formula  space group  system  method  remark  result  experiment
Sr2Ni2SiGe  Pmm2, No. 25  iron atom occupying a nickel lattice site (next to 2 Ge and 1 Si), 25% Fe substitution  DFT (PBE)  -  density of states within about 0.4 eV of the Fermi energy 0.776 states/eV per atom; spin polarization near the Fermi level 3.62 %; net magnetic moment of the simulation cell (spin only) 1.433 Bohr magnetons; largest on-site spin moment 2.399 Bohr magnetons  -
CrB-type NiB (100)  -  4.3-Å-thick slab  BLYP  -  density of states within about 0.2 eV of the Fermi energy 0.543 states/eV per atom  -
CuAl2-type CrSb2 (101)  -  8.6-Å-thick slab  DFT (PBE)  -  density of states within about 0.2 eV of the Fermi energy 0.780 states/eV per atom; spin polarization near the Fermi level 22.43 %; largest on-site spin moment 2.766 Bohr magnetons  -
K3Mo2O7I  P6_3/mmc, No. 194  niobium atom occupying a molybdenum lattice site, 1 of 4 replaced  revPBE  -  net magnetic moment of the simulation cell (spin only) 1 Bohr magnetons; largest on-site spin moment 0.468 Bohr magnetons  -
RuAl2N3  Pmmn, No. 59  -  DFT (PBEsol)  -  E_form -0.68 eV atom⁻¹  -
TaNb2N3  P-6m2, No. 187  carbon atom occupying a nitrogen lattice site (next to 3 Nb and 3 Ta), 8.33% C substitution  DFT (PBE)  -  cell parameter a 2.961 angstrom; c lattice constant 8.636 angstrom; mean dopant-site bond length (CN = 6) 2.231 angstrom; ΔV_atom/V_atom 0.352 %  -
Ti2PtNiSi2  P21/m  (010) surface, 7.4 Å film  WC  doubtful: it includes the strain energy of another functional's geometry  surface energy σ 2.63 J/m2  -
Si8Ge7C  Pm, No. 6  -  DFT (PBEsol)  doubtful: it includes the strain energy of another functional's geometry  E_form 0.15 eV atom⁻¹  -
GaB2Al3N6  P31m, No. 157  neutral gallium on the boron site, simulation box of 36 atoms  HSE06@PBE  -  computed largest Eg near the Fermi energy 5.270 eV; computed E_LUMO − E_HOMO 5.270 eV  -
MnFeNi2  Pmmm  (110) surface, 8.3 Å film  LDA (VWN)  -  density of states within about 0.2 eV of the Fermi energy 0.882 states/eV per atom; spin polarization near the Fermi level -48.50 %; largest on-site spin moment 3.564 Bohr magnetons  -
HfZr2TiN2 (010)  Amm2, No. 38  15.4-Å-thick slab  vdW-DF-C09  -  density of states within about 0.2 eV of the Fermi energy 0.739 states/eV per atom  -
NaTaO3  R3c, No. 161  -  PBE0@PBE  -  computed smallest valence-to-conduction band gap at the same k-point 5.316 eV  NaTaO3 (orthorhombic, Pnma): band gap = 4.1 eV (direct)
ZrTiO4  P2/c  -  AM05  -  volume per atom 12.8 Å^3/atom  -
ZrTiSi2  Pmc21  (010) surface, 10.3 Å film  DFT (PBE)  -  electron work function 3.74 eV  -
LaAgO2  R-3m, No. 166  -  DFT (PBE)  -  cell parameter a 3.837 angstrom; c lattice constant 18.54 angstrom  -
SnPbPt2S3Se5  -  2D form  MS2  doubtful  IP 5.99 eV  -